harmonic transition-state theory on r2SCAN+rVV10//rev-vdW-DF2 run on BN(CH₃)₂* → N(CH₃)₂* + B* on Mo(110) (remark: the same calculation in rev-vdW-DF2 missed its lab check on barriers) finished: log₁₀ of the forward rate constant kf (s⁻¹) at 200 °C = -1.9, log₁₀ of the forward rate constant kf (s⁻¹) at 300 °C = 0.7, log₁₀ of the forward rate constant kf (s⁻¹) at 400 °C = 2.5, lg(k_rev/s⁻¹) at 300 °C, site-normalised, unit coverages = 3.9
harmonic transition-state theory on RPBE//rev-vdW-DF2 run on the reaction acac* → CH3C(CH)O* + CH3CO* on Ru(10-15), acac: acetylacetonate finished: log₁₀ of the forward rate constant kf (s⁻¹) at 200 °C = 6.9, log₁₀ of the forward rate constant kf (s⁻¹) at 300 °C = 8.1, log₁₀ of the forward rate constant kf (s⁻¹) at 400 °C = 8.9, lg(k_rev/s⁻¹) at 300 °C, site-normalised, unit coverages = 10.1
harmonic transition-state theory on r2SCAN+rVV10//rev-vdW-DF2 run on the reaction NH3* → NH2* + H* on Rh(111) precovered with 1.9 acac per nm², 1.57 nm² cell, acac: acetylacetonate (remark: the same calculation in rev-vdW-DF2 missed its lab check on clean surfaces' barriers; the slab's lower magnetic state isn't used) finished: log₁₀ of the forward rate constant kf (s⁻¹) at 200 °C = -0.9, log₁₀ of the forward rate constant kf (s⁻¹) at 300 °C = 1.6, log₁₀ of the forward rate constant kf (s⁻¹) at 400 °C = 3.4, lg(k_rev/s⁻¹) at 300 °C, site-normalised, unit coverages = 3.4
harmonic transition-state theory on rev-vdW-DF2 run on AlHF(ads) → AlH(ads) + F(ads) on Al-terminated γ-TiAl(110) (remark: this method missed its lab check on barriers) finished: log₁₀ of the forward rate constant kf (s⁻¹) at 200 °C = 8.1, log₁₀ of the forward rate constant kf (s⁻¹) at 300 °C = 9.0, log₁₀ of the forward rate constant kf (s⁻¹) at 400 °C = 9.6, lg(k_rev/s⁻¹) at 300 °C, site-normalised, unit coverages = 11.0